DFT results

r2SCAN's bands with HSE06's correction to the gap (without spin-orbit coupling) gives wurtzite zinc oxide (space group P63mc, No. 186) (temperature: 300, carriers: electrons, doping: 19) a calculated energy gap Eg of the underlying band structure of 2.51 eV.

r2SCAN's bands with HSE06's correction to the gap (without spin-orbit coupling) gives Ca4Al6O13 (space group I-43m) (temperature: 300, carriers: electrons, doping: 19) a calculated energy gap Eg of the underlying band structure of 5.56 eV.